First-principles data

Formula, Space group, Theory, Remark, Result
UTaN2, P6_3/mmc, DFT (r2SCAN), the magnetic order is undecided, maximum on-site magnetic moment 1.14 Bohr magnetons; saturation magnetisation μ_0M_s 0.34 T; magnitude of the spin polarization at the Fermi level 51 %; energy advantage of parallel spin alignment over the best alternative arrangement 1 meV per magnetic atom
Ca2MnOsO6, P2_1/c, DFT (r2SCAN), -, maximum on-site magnetic moment 3.13 Bohr magnetons; saturation magnetisation μ_0M_s 0.00 T; energy advantage of parallel spin alignment over the best alternative arrangement -80 meV per magnetic atom
Cs4Co2Fe2O9, P-3, r2SCAN+rVV10, -, maximum on-site magnetic moment 3.32 Bohr magnetons; saturation magnetisation μ_0M_s 0.00 T; energy advantage of parallel spin alignment over the best alternative arrangement -579 meV per magnetic atom
Li3BaMg, Cm, DFT (r2SCAN), -, maximum on-site magnetic moment 0.09 Bohr magnetons; saturation magnetisation μ_0M_s 0.03 T; magnitude of the spin polarization at the Fermi level 20 %
CuPtO2, I4_122, DFT (r2SCAN), -, maximum on-site magnetic moment 0.59 Bohr magnetons; saturation magnetisation μ_0M_s 0.00 T; energy advantage of parallel spin alignment over the best alternative arrangement -21.2 meV per magnetic atom
Mn2CoH4Cl, I4mm, r2SCAN+rVV10, -, maximum on-site magnetic moment 3.68 Bohr magnetons; saturation magnetisation μ_0M_s 0.00 T; energy advantage of parallel spin alignment over the best alternative arrangement -8.5 meV per magnetic atom
MnTaN, P4/nmm, DFT (r2SCAN), -, maximum on-site magnetic moment 2.92 Bohr magnetons; saturation magnetisation μ_0M_s 0.00 T; magnitude of the spin polarization at the Fermi level 0.0 %; energy advantage of parallel spin alignment over the best alternative arrangement -72.4 meV per magnetic atom
Cs2FeSnF6, Immm, r2SCAN+U, -, maximum on-site magnetic moment 3.49 Bohr magnetons; saturation magnetisation μ_0M_s 0.00 T; energy advantage of parallel spin alignment over the best alternative arrangement -2 meV per magnetic atom
SrEuRu4As4, P4/mmm, DFT (r2SCAN), -, maximum on-site magnetic moment 6.82 Bohr magnetons; saturation magnetisation μ_0M_s 0.41 T; magnitude of the spin polarization at the Fermi level 16 %; energy advantage of parallel spin alignment over the best alternative arrangement 3 meV per magnetic atom
KAuSb, P6_3/mmc, r2SCAN+rVV10, -, maximum on-site magnetic moment 0.08 Bohr magnetons; saturation magnetisation μ_0M_s 0.03 T; magnitude of the spin polarization at the Fermi level 32 %; energy advantage of parallel spin alignment over the best alternative arrangement 6.9 meV per magnetic atom
Mo7O(P2O7)6, P1, r2SCAN+U, the magnetic order is undecided, maximum on-site magnetic moment 1.73 Bohr magnetons; saturation magnetisation μ_0M_s 0.00 T; energy advantage of parallel spin alignment over the best alternative arrangement -2 meV per magnetic atom
Mn5FeCo2As2, P4_2/mmc, DFT (r2SCAN), -, maximum on-site magnetic moment 3.82 Bohr magnetons; saturation magnetisation μ_0M_s 0.00 T; magnitude of the spin polarization at the Fermi level 0.0 %; energy advantage of parallel spin alignment over the best alternative arrangement -89 meV per magnetic atom